{"formula": "amorphous In-Ga-Zn oxide (In:Ga:Zn = 3:1:2)", "case": "O atom (bonded to 3 In; 3.38 Å from the defect) at interstitial H (charge +1; as a hydroxyl; nearest metals Ga at 2.4 Å, In at 2.6 Å, In at 2.6 Å, Zn at 2.7 Å and In at 2.8 Å)", "xc": "DFT-r2SCAN", "remark": "not checked against measurements; a learned potential made the glass; without the cell's charged background, about 0.2 eV higher per unit of positive charge; with the core hole its sign may differ", "ΔEB(O 1s, initial state) with respect to the pristine-film O average [eV]": -0.50, "O 1s binding energy shift in the initial-state approximation, relative to the same atom without the defect [eV]": 0.29}
{"formula": "gaseous MoBr2(CO)", "case": "name: dibromo(carbonyl)molybdenum", "xc": "ωB97M-V//ωB97X-D3(BJ)", "remark": "not checked against measurements", "ionization energy without geometry relaxation [eV]": 8.57, "adiabatic ionization energy [eV]": 8.12, "vertical electron affinity EA_v [eV]": 2.21, "adiabatic electron affinity (EA_a) [eV]": 2.48, "vertical detachment energy of the anion [eV]": 2.80}
{"formula": "clean (0001) facet of Co", "case": "reaction [C4H9S]* + HfCl4 → Cl* + [C4H9S]HfCl3 at a full inhibitor layer of butanethiol (bound by BuSH → C4H9S* + ½ H2; 6.1 per nm²), 1.47 nm² cell", "xc": "optB88-vdW//r2SCAN+rVV10", "remark": "not checked against measurements", "reaction energy from the separated reactants to the adsorbed products [eV]": 0.38}
{"formula": "Co segregated at the Σ5 (210)[001] symmetric tilt grain boundary in fcc Cu", "case": "one solute atom per 0.86 nm²", "xc": "DFT-r2SCAN", "remark": "not checked against measurements", "surface binding energy of the solute relative to a substitutional site in bulk Cu, negative for binding, at the most stable site on either fracture surface [eV]": -0.03}
{"formula": "the gas-phase ion-pair formation e⁻ + GaCl → Ga⁺ + Cl⁻ + e⁻", "xc": "r2SCAN-D4//ωB97X-D3(BJ)", "remark": "not checked against measurements", "minimum energy thermochemically required for the reaction at 0 K [eV]": 7.39}
{"formula": "amorphous phase of In-Ga-Zn-O with 1:3:6 cation stoichiometry", "case": "Zn atom (bonded to 4 O; to 5 O without the defect; 3.91 Å from the defect) at interstitial H (charge -1; as a hydroxyl; nearest metals Zn at 2.4 Å, Zn at 2.4 Å, In at 2.6 Å, Zn at 2.7 Å and Zn at 2.7 Å)", "xc": "HSE06 on r2SCAN geometries", "remark": "such values missed their lab check; a learned potential made the glass; metals trap two of the electrons, and in HSE06 such forms are almost never as stable as charge +1", "C_Q(⁶⁷Zn) [MHz]": 18.5}
{"formula": "bare NiSi(010), in the setting Pnma, whose b is the shortest axis", "case": "Cl atom (bonded to W, and to Si of the surface; one of 2 alike) of intact adsorbed WOCl4, coverage 0.89 per nm²", "xc": "r2SCAN ΔSCF on r2SCAN+rVV10 geometries", "remark": "its lab check passed, but had no case like this; the thin slab distorts; the surface is metastable, as it has a lower form; at best metastable, as a reacted form is lower", "binding energy Eb of the chlorine 2p3/2 level with respect to the Fermi energy after calibration to one experimental line [eV]": 199.15}
{"formula": "fcc Cu(110) capped with a thin melt-quenched Si3N4 layer", "case": "layer of 51 atoms per nm², mean of 2 samples, 108 Å² surface cell", "xc": "PBEsol + Boltzmann transport", "remark": "the same calculation in r2SCAN missed its lab check; a learned potential made the layer", "fraction of drift momentum lost in surface scattering, 1 - p (0 if specular)": 0.733, "Δρ·d per surface, thick-film limit, averaged over current directions [μΩ cm nm]": 9.61, "surface-scattering contribution to the resistivity–thickness product per surface, thick-film limit, current along [1-10] [μΩ cm nm]": 9.37, "surface-scattering contribution to the resistivity–thickness product per surface, thick-film limit, current along [001] [μΩ cm nm]": 9.84}